First-principles data

1. the reaction CH3OH* → CH3* + OH* on Al/Cu-terminated θ-CuAl2(101): r2SCAN+rVV10//rev-vdW-DF2 (remark: not checked against measurements) energy change of the surface reaction, each species adsorbed on its own -1.65 eV
2. the reaction SiH2Br2* → SiH2Br* + Br* on Si-terminated Mo5Si3(110): rev-vdW-DF2 (remark: not checked against measurements) energy change of the surface reaction, each species adsorbed on its own -1.10 eV
3. Ni(CO)* dissociation to Ni* + CO* over Al-terminated NiAl(100): r2SCAN+rVV10//rev-vdW-DF2 (remark: this method puts whole depositions too far uphill) energy change of the surface reaction, each species adsorbed on its own 0.27 eV
4. *CH3CH2OH → *CH3CHOH + *H on Rh(111) predosed with fluorine to 9.9 atoms nm⁻², 1.01 nm² cell: r2SCAN+rVV10//rev-vdW-DF2 (remark: not checked against measurements; includes a transfer of charge that depends on the cell, and is probably overstated; the slab's lower magnetic state isn't used) energy change of the surface reaction, each species adsorbed on its own -0.18 eV
5. the reaction O2* → 2 O* on Ru(0001) precovered with 5.9 Cl per nm², 1.02 nm² cell: rev-vdW-DF2 (remark: not checked against measurements) energy change of the surface reaction, each species adsorbed on its own -3.33 eV
6. reaction of adsorbed Al(CH3)3 with adsorbed ZrCl4 to adsorbed Al(CH3)3Cl and adsorbed ZrCl3 on Al-terminated D0₂₃-ZrAl3(110): rev-vdW-DF2 (remark: this method puts whole depositions too far uphill) energy change of the surface reaction, each species adsorbed on its own 1.17 eV
7. *HCOOH → *HCOO + *H over Ir(100): r2SCAN+rVV10//rev-vdW-DF2 (remark: not checked against measurements) energy change of the surface reaction, each species adsorbed on its own -0.95 eV
8. α-cristobalite SiO2(101) surface with 4.9 single silanol groups/nm², reaction O-SiH2(NHtBu)* + OH → O-SiH(NHtBu)* + H2O (hydrogen abstraction by a radical; following O-H* + SiH2(NHtBu)2 → O-SiH2(NHtBu)* + tBuNH2; the grafted Si is bonded to one O of the surface), 1.63 nm² cell: r2SCAN+rVV10 (remark: not checked against measurements) final-state energy with the by-product desorbed, referenced to the isolated reactants -1.23 eV, ΔE (separated reactants → adsorbed products, before desorption) -1.41 eV, desorption energy of the gaseous byproduct 0.17 eV
9. splitting of chemisorbed Al(CH3)Cl into adsorbed Al(CH3) and a chlorine adatom on Al-terminated Ni2Al3(10-11): optB88-vdW//rev-vdW-DF2 (remark: this method puts whole depositions too far uphill) energy change of the surface reaction, each species adsorbed on its own -0.46 eV
10. SiH2Cl2* scission to SiHCl2* + H* on Si-terminated PtSi (011) (axis convention b < a < c) precovered by 5.1 F nm⁻², 1.58 nm² cell: optB88-vdW//rev-vdW-DF2 (remark: not checked against measurements) energy change of the surface reaction, each species adsorbed on its own 0.05 eV
11. Si0.5Ge0.5(100)-(2×1):H (one H per dimer atom), etch step H2O2(g) → H2O (near the surface, with no covalent bond to it) + O (on a further Ge and a further Si), with the surface's Ge-Si parted (the first reaction of H2O2 near the Ge-Si dimer bond of (*Ge)(*Si)(*SiH)GeH), at a site with one Ge that starts bonded to H at 1.54, Si at 2.40, Si at 2.46 and Ge at 2.44 Å, 1.22 nm² cell: RPBE//r2SCAN+rVV10 (remark: not checked against measurements; one random arrangement of the alloy) reaction energy from separated reactants to product -3.91 eV
12. reaction H2* + Cl* → HCl* + H* on Ni/Si-terminated NiSi(010) (axes b < a < c): r2SCAN+rVV10//rev-vdW-DF2 (remark: not checked against measurements) energy change of the surface reaction, each species adsorbed on its own 0.81 eV
13. reaction AlH2(Me-amd)* → AlH2* + Me-amd* on Al/Cu-terminated η2-CuAl(001) (axes b < c < a), Me-amd: N,N'-dimethylacetamidinate: r2SCAN+rVV10//rev-vdW-DF2 (remark: this method puts whole depositions too far uphill) energy change of the surface reaction, each species adsorbed on its own -0.13 eV
14. 4H-SiC(0001) with a monolayer of H (one on each outermost Si atom), etch step (*C)SiF3 + HF(g) + H2O(g) → *CH + H2O(g) + SiF4(g) (HF breaking the last Si-C back bond, with H2O as the proton's relay; once the site has reacted with 2 HF), 0.98 nm² cell: HSE06-D3(BJ)//r2SCAN+rVV10 (remark: not checked against measurements; may include the relief of strain in an etched pit; on the hexagonally stacked one of this polytype's two terraces) ΣE(isolated products) − ΣE(isolated reactants) -2.88 eV, energy of the adsorbed products relative to the separated reactants -3.55 eV, energy cost of releasing both volatile products from the surface into the gas phase 0.66 eV
15. the reaction Pt(CH2)(CH3)2(Cp)* → Pt(CH3)2(Cp)* + CH2* on Pt(111): rev-vdW-DF2 (remark: this method puts whole depositions too far uphill; an adsorbate's ring lies on the surface, and has nearly left its metal) energy change of the surface reaction, each species adsorbed on its own -0.49 eV
16. clean Si(111) (2×2) surface with adatoms and rest atoms, etch step XeF2(g) → F (on 1 Si) + XeF (on 1 Si) (XeF2 breaking its Xe-F bond), 1.54 nm² cell: r2SCAN+rVV10 (remark: not checked against measurements) reaction energy from the separated reactants to the product -4.20 eV